Mg2 S3 Zn1 (Imm2); r2SCAN, without spin-orbit coupling, over all directions; CBM effective mass: 0.26 mₑ
TlInF6 (Pmn21); HSE06 with spin-orbit coupling where it matters; CBM effective mass: 0.39 mₑ